Computed values

At the HSE level, a substitutional Gd impurity at the Si site in alpha-quartz SiO₂ (space group P3₂21, trigonal) (remark: not checked against measurements) shows a minimum stable charge state of -1 e.
According to DD-RSH-CAM, P at an interstitial site in α-Si₃N₄ (remark: a lower state may be missing; a charge may not be stable; a further charge may be stable; the carriers may be the host's own; this method missed its lab check) has a minimum stable charge state of -5 e.
At the r2SCAN with HSE06 band edges level, a substitutional Ru impurity at the Ge site in alpha-quartz GeO₂ (space group P3₁21, trigonal) shows a minimum stable charge state of -2 e.
According to r2SCAN with HSE06 band edges, a substitutional F impurity at the Ge site in GeSi₃ (space group P-4m2, tetragonal) (alloy with an ordered atomic arrangement) (remark: a charge may not be stable; this method missed its lab check) has a minimum stable charge state of -1 e.
At the HSE level, a substitutional H impurity at the As site in AlAs (remark: a charge may not be stable) shows a minimum stable charge state of -2 e.
At the HSE level, F at an interstitial site in Pb₂ZrTiO₆ (space group R3m, rhombohedral) (remark: a lower state may be missing; a further charge may be stable; this method missed its lab check) shows a minimum stable charge state of -1 e.
According to r2SCAN with HSE06 band edges, a substitutional Ta impurity at the Ga site in GaAs has a minimum stable charge state of 0.00 e.
According to r2SCAN+rVV10 with HSE06 band edges, Mn at an interstitial site in 2H-WSe₂ (remark: a lower state may be missing; a further charge may be stable; a charge may not be stable) has a minimum stable charge state of -1 e.